PBEsol gives the band of the Ru-C stretch of CH bonded to two C and Ru (mixed with the skeletal bend at CH bonded to two C and Ru; one mode per cell) at the reacting site before the step C5H5* + H* → CpH (earlier: CpH dissociates at a bond to H) on clean Ru(0001) (1.0 nm² supercell) (remark: not checked against measurements) an integrated IR absorption intensity per cell, polarised along the surface normal of 0.0 km/mol.

PBEsol ΔSCF on r²SCAN+rVV10 geometries gives an O atom (in C3H7AlO; bonded to C and Al) of the adsorbed product of the step O-H* + O-AlMe(OiPr)* → (O)2Al(OiPr)* + CH4 (earlier: AlMe2(OiPr) monomer binds at O-H and loses Me as CH4) on amorphous Ta2O5 with 4.7 OH per nm² (coverage 0.79 per nm²) (remark: not checked against measurements; one small patch, and a learned potential made the glass; the surface is metastable, as it has a lower form; the product may have lower forms) a ΔEB(O 1s) relative to gas-phase Al(CH3)2(OiPr) (O bonded to C and Al) of -0.76 eV.

transition-state theory on r²SCAN+rVV10 predicts that the reaction Si-O + HCl → Si-Cl + H-O of one molecule with one Si-O bond in amorphous SiO₂ structure of typical density obtained via bond-switching moves (one representative site, d(Si–O) = 1.62 Å, ∠Si–O–Si = 127°, attacked Si bound to 4 O, leaving O to 2 Si) (remark: not checked against measurements; the glass is a bond-switching model; may be several orders of magnitude too high; the highest of 2 saddles; rough, as the saddle's unstable mode wasn't resolved; no tunnelling or back reaction) has a log₁₀ k (k in s⁻¹, from the reactant complex, 25 °C) of -27.3 and a common logarithm of the rate per bond in s⁻¹ at sorption equilibrium with 1 bar of gas at 25 °C of -29.3.

PBEsol gives the band of the rock of NH2 bonded to Si (3 modes per cell) at the reacting site after the step N-H* + SiMe3(NMe2) → N-SiMe2(NMe2)* + CH4 on β-Si₃N₄(0001) with 6.0 NH₂/nm² and 6.0 NH/nm² (1.5 nm² supercell) (remark: not checked against measurements; the product may have lower forms; rough, from few k-points) an infrared band strength per cell, summed over the two in-plane axes of 330 km/mol.

PBEsol gives a rock-salt SrO supercell with 4 of its 16 Sr atoms replaced by Ba (single stress-free SQS, space group P1, pseudocubic axes a ≤ b ≤ c, single-domain response at 0 K and constant strain) (remark: the same calculation in r2SCAN+rVV10 missed its lab check) a mean static relative permittivity of 30.9, a zero-frequency relative permittivity along a of 32.9, a total (electronic + ionic) dielectric constant along b of 30.1 and a static permittivity εc of 29.7.

HSE06//r²SCAN+rVV10 gives HBr/Y₂O₃(111) (bixbyite phase, coverage 9.3 nm⁻², clean starting surface) (surface unit cell of 1.94 nm²) (remark: a rebuilt layer, which a real surface needn't reach) a ΔE_vac vs. the unmodified surface (referenced to the potential deep in the slab) of 1.36 eV.

HISS gives magnesium substituting for aluminum near the interface of amorphous Al₂O₃ on amorphous InGaZnO₄ (site in the amorphous Al₂O₃ film, 0.5 Å off interface 2, CN = 4 (O)) (remark: one site in one model; involves a charge at which the stack's own anions bond to each other; the same calculation in HSE06 missed its lab check) a Fermi level above the amorphous InGaZnO₄ VBM at which charge states +1 and -1 have equal formation energy of 1.67 eV.

rev-vdW-DF2 predicts that a single V adatom on monolayer MoTe2 (remark: the same calculation in r2SCAN+rVV10 missed its lab check on barriers; a closer site of lower spin may have been missed) has a lowest hopping diffusion barrier of 0.520 eV.

ωB97M-V/C-PCM//B3LYP-D4 gives the Si-O bond-breaking step in wet etching of Al silicate by aqueous OH⁻ (cluster model SiF₃-OAl(OH)₂(H₂O)) (explicit solvation by 3 further H2O, 1 mol dm⁻³ etchant, by an associative mechanism) (remark: this method missed its lab check; rough, as its top isn't a saddle; the metal has fewer neighbors than in many solids, so may react far more easily than its film; the metal may hold too few waters; forms with a further bridge, which can be much lower, were left out) a maximum Gibbs energy rise from the reactants or any minimum to a later transition state at 25 °C of 31.9 kJ mol⁻¹ and a log10 of the Eyring rate constant per bond (s⁻¹) at 25 °C and 1 M etchant of 7.2.

r²SCAN + T-matrix gives the Arᵢ defect in Si-I (charge state q = 0) (remark: not checked against measurements) a f_res,min from the phonon scattering phase shifts, sharp or broad resonance of 7.5 THz.

HSE06 on r²SCAN geometries predicts that a Zn atom (bonded to 4 O; 2.63 Å from the defect) at interstitial H (charge -1; as a hydroxyl; nearest metals Zn at 2.4 Å, In at 2.5 Å, Zn at 2.6 Å, Zn at 3.0 Å and In at 3.0 Å) in amorphous multicomponent oxide with In, Ga and Zn cations in a mole ratio of 2:1:2 (remark: such values missed their lab check; a learned potential made the glass; it may ionize in a larger cell; metals trap two of the electrons, and in HSE06 such forms are almost never as stable as charge +1; includes a lasting rearrangement of the glass) has a QCC C_Q for Zn-67 of 21.5 MHz.

r2SCAN predicts that a normal C-O bond in the near-interface region of the SiO₂/4H-SiC(11̄00) stack (0.4 Å into the amorphous SiO2 from interface 1, total charge 0, reaction: C-O + HF → C-F + H-O) (remark: one path at one site in one model; may include a change elsewhere in the stack; only H's modes are counted, with one too many at the saddle; not checked against measurements) has a zero-point energy contribution to the forward reaction barrier for hydrogen (¹H) of 0.000 eV, a zero-point correction to the forward migration or reaction barrier for ²H of 0.000 eV, a zero-point correction to the reverse barrier with hydrogen of -0.018 eV, a zero-point energy correction to the reverse barrier for deuterium of -0.013 eV, a reaction-energy shift from zero-point motion for ¹H of 0.018 eV and a ZPE(final state) − ZPE(initial state), D isotope of 0.013 eV.

PBE0-D3(BJ)/SMD//B3LYP-D4 gives H₃O⁺-promoted hydrolysis of the Si–F bond of Si(OH)₃-F in aqueous acid (explicit solvation by 6 further H2O, 1 mol dm⁻³ etchant, by an associative mechanism) (remark: this method missed its lab check; in ωB97M-V/SMD it lies below a neighboring minimum, so is no barrier from that side; probably too high, as the hydronium must stay beside the bond) a relative Gibbs energy of TS2 (hydrogen transfer, 25 °C, separated reactants as zero) of 46.6 kJ mol⁻¹.

r²SCAN+rVV10 gives a surface Hf atom (bonded to 6 O, and to O of the adsorbate; 1.1 Å below the adsorbate-free surface's top heavy atom; one of 3 alike) beside the adsorbed product of the step Ti(OiPr)4 → Ti(OiPr)3* + OiPr* on pristine (1̄11) facet of m-HfO₂ (at a coverage of 0.76/nm²) (remark: the product may have lower forms) a shortest Hf–O bond length of 2.06 Å, a max. Hf-O bond distance of 2.21 Å and a r(Hf_surf–O_ads) of 2.25 Å.

ωB97M-V/C-PCM//B3LYP-D4 gives the aqueous cleavage of the Si-O bond of Si(OSi(OH)3)2(OH)-OSi(OH)3 (a cluster model of SiO2) by water (helped by H3PO4) (explicit solvation by 3 further H2O, 1 mol dm⁻³ etchant, by an associative mechanism) (remark: this method missed its lab check; the change with temperature is unreliable) a log10 of the Eyring rate constant per bond (s⁻¹) at 80 °C and 1 M etchant of -1.5 and a log10 of the Eyring rate constant per bond (s⁻¹) at 160 °C and 1 M etchant of -1.3.

r²SCAN+rVV10 gives an adatom of Mn on free-standing monolayer 2H-WSe2 (remark: not checked against measurements) a binding energy of the free neutral atom to the sheet (positive if bound) of 0.55 eV.

DD-RSH-CAM gives the P_Y defect in rhombohedral YOF in No. 166 a lowest value of q among the stable charge states of -2 e.

RPBE on rescaled PBEsol geometries gives Ni in No. 225 (remark: not checked against measurements) a bulk ballistic G/A along [12̄1] (T = 300 K) of 1.73 ×10¹⁵ S/m².

rev-vdW-DF2 predicts that ligand dissociation Zn(C₂H₅)(acac)* → acac* + Zn(C₂H₅)* on the (111) facet of Pt (acac: acetylacetonate) has a Zn-O separation at the saddle point for the dissociating bond of 2.51 Å, an absolute value of the transition-state imaginary frequency, frozen slab of 30 1/cm, a net adsorbate charge at the transition state from Bader analysis of 0.27 e and a ZPE(TS) − ZPE(reactant state) of -0.02 eV.

HSE06 predicts that the N_O–Y_Zr complex in monoclinic ZrO₂ (energetically preferred configuration in each charge state) (remark: its two charges lie on unlike sites or axes; not checked against measurements) has a transition level ε(4+/3+) measured from the VBM of 0.93 eV, a d(ET − EV)/dp, +4/+3 level of -34 meV/GPa and a pressure coefficient of EC − ε(+4/+3) of 31 meV/GPa.

ωB97X-D3(BJ) predicts that the gas-phase reaction MoOF4 + Si(OCH3)(OSiH3)3 → Mo(OSi(OSiH3)3)(CH3O)F4 (second reactant: a molecular model of a methoxy group; surface modeled: silica) has a Hirshfeld partial charge on the Mo atom of the first reactant of 1.13 e, an internuclear distance of the reacting Si–O bond in the second reactant of 1.62 Å, a Mayer bond order of the second reactant's reacting silicon–oxygen bond of 1.24 and a Hirshfeld charge q(Si) at the reaction centre of the second reactant of 0.6 e.

PBEsol on r²SCAN geometries gives the recoil ejection of AlF from the surface of initially clean Al(110) with 13.3 F atoms added per nm² (AlF kicked as a unit along the outward surface normal, shared ligands included, bound by 1 Al-Al, 5 Al-F and 1 F-Al bonds, Al 2.37 Å below the topmost atom, 0.90 nm² supercell, T = 0 K) (remark: the same calculation in r2SCAN missed its lab check on differences between elements' cohesive energies) an unrelaxed removal energy of neutral AlF (all atoms fixed) of 7.54 eV.

r²SCAN+rVV10 predicts that antipolar orthorhombic (Pbca) ZrO2 with La on 6.25% of the cation sites, Sc on 6.25% of the cation sites and compensating vacancies on 3.12% of the O sites (stress-free, one quasi-random Zr28La2Sc2O62 cell) (remark: not checked against measurements) has a shortest edge length of the pseudo-cubic unit cell of 5.049 Å, an intermediate pseudocubic lattice constant of 5.133 Å and a pseudocubic long-axis length of 5.277 Å.

ωB97M-V/SMD//B3LYP-D4 gives the aqueous cleavage of the Si-Si bond of SiH2(NH2)-SiH3 (a cluster model of silicon-rich nitride) by water (3 additional explicit water molecules, pure water, associative mechanism) (remark: this method missed its lab check) an electronic part (gas phase) of the Gibbs activation barrier at 25 °C of 65.6 kJ mol⁻¹, a continuum solvation correction ΔΔG_solv to the free-energy barrier at 25 °C of -36.2 kJ mol⁻¹, a ZPE correction to the activation free energy at 25 °C of -0.6 kJ mol⁻¹, a ΔH‡_thermal (25 °C, excl. ZPE) of -1.9 kJ mol⁻¹ and an entropic contribution (−TΔS‡) to the Gibbs free energy of activation at 25 °C of 44.8 kJ mol⁻¹.